Within DFT-HSE06, the point defect V_N in Ba2 C6 Ca1 N6 O6 (R-3) (remark: further charges may be stable) is found to have a charge-state transition level (+/0) referenced to the VBM of 3.23 eV, a charge-state transition level (+/0) under the CBM of 2.80 eV, a charge-state transition level (0/-) referenced to the VBM of 4.33 eV and a charge-state transition level (0/-) under the CBM of 1.70 eV.
Within DFT-r2SCAN, the (111) surface of FePt2Cu (P4/mmm) (ending in FePt2Cu over FePt2Cu) is found to have an outward relaxation of surface Pt atoms relative to the slab center of -0.04 angstrom, an outward relaxation of surface Fe atoms relative to the slab center of -0.04 angstrom and an outward relaxation of surface Cu atoms relative to the slab center of 0.05 angstrom.
Within r2SCAN+rVV10 with HSE06 band edges, the point defect F_Se in Se5 Te1 (C2) (Wyck. 4c, x/a = 0.11, y/b = 0.62, z/c = 0.82) is found to have a charge-state transition level (+/0) referenced to the VBM of 0.32 eV, a charge-state transition level (+/0) under the CBM of 1.06 eV, a charge-state transition level (0/-) referenced to the VBM of 0.80 eV and a charge-state transition level (0/-) under the CBM of 0.58 eV.
The point defect Cl_O in beta-La2WO6 (4a (0.03, 0.94, 0.07), allowed μi giving the lowest defect ΔHf) was studied in r2SCAN with HSE06 band edges (remark: further charges may be stable), where its energy of formation for net charge +1 with the electron chemical potential at the VBM equals -1.66 eV.
The (0001) surface of Ti5Si3C (P63/mcm) (ending in Ti2C over Ti3Si3) was studied in DFT-r2SCAN, where its work function φ equals 2.7 eV.
Within DFT-r2SCAN, the Ba3 Li1 O9 Ru2 (001) surface (Cmcm) (terminated by half a layer of Li over BaO3) is found to have a work function φ of 4.1 eV.
As2 Ba1 F12 (P1) was studied in DFT-HSE06, where its calculated bandgap in the monolayer limit equals 8.25 eV.
Within r2SCAN+U, a randomly substituted solid solution of GdTixSc1−xO3 (x = 0.625) (Pnma) is found to have a site-averaged size of the atomic-sphere spin moment on gadolinium of 6.84 μB and a site-averaged size of the atomic-sphere spin moment on titanium of 0.66 μB.
The point defect F_Te in NiAs-type MgTe (P63/mmc) was studied in r2SCAN+rVV10 with HSE06 band edges, where its charge-state transition level (+/0) referenced to the VBM equals 1.50 eV and its charge-state transition level (+/0) under the CBM equals 0.01 eV.
Within r2SCAN with HSE06 band edges, the point defect Sb_Mo in Mo1 O3 (Pna21) is found to have a no. of unpaired e⁻ (charge +3) of 0.00, a no. of unpaired e⁻ (charge +2) of 1, a no. of unpaired e⁻ (charge +1) of 0.00 and a no. of unpaired e⁻ (charge -1) of 0.00.
Within r2SCAN with HSE06 band edges, the point defect Mg_Be in zinc-blende BeSe (growth conditions most conducive to defect formation) is found to have a formation energy (EF = Eg/2) of 0.81 eV.
Within r2SCAN+rVV10 with HSE06 band edges, the point defect Al_Zn in leiteite ZnAs2O4 is found to have an E_ZPL (hole capture, initial charge 0) of 3.54 eV, a Franck-Condon shift dFC for capture of a hole by a center of charge 0 of 1.40 eV, an average phonon energy for hole capture in charge state 0 of 51 meV, a lower limit of the Huang-Rhys parameter for hole capture at q = 0 of 27.1, a classical barrier ΔEb for non-radiative hole capture in the 0 charge state of 0.82 eV and an emission peak energy for radiative hole capture in charge state 0 of 2.14 eV.
Within DFT-r2SCAN, the In3 Ir1 Pt1 Ti3 (0001) surface (P-6) (terminated by half a layer of Ti over IrPtIn3) is found to have a work function φ of 3.5 eV.
A vacancy of Hf next to interstitial H in HfSiO4 (I41/amd) was studied in DFT-r2SCAN (remark: the host may rearrange around v_Hf–H_i(+2); the host may rearrange around v_Hf–H_i(+1)), where its charge-state transition level (2+/+) referenced to the VBM equals -0.18 eV.
The (101) surface of ScPtAl (Pnma) (ending in ScPt over Sc) was studied in DFT-r2SCAN, where its surface energy equals 1.6 J m-2.
Within r2SCAN+rVV10 with HSE06 band edges, the point defect Ga_Cu in Cu1 Ga1 La2 Se5 (Cmc21) (remark: further charges may be stable) is found to have an E_ZPL (hole capture, initial charge +1) of 0.96 eV, a Franck-Condon shift dFC for capture of a hole by a center of charge +1 of 0.30 eV, an average phonon energy for hole capture in charge state +1 of 18 meV, a lower limit of the Huang-Rhys parameter for hole capture at q = +1 of 16.5, a classical barrier ΔEb for non-radiative hole capture in the +1 charge state of 0.36 eV and an emission peak energy for radiative hole capture in charge state +1 of 0.66 eV.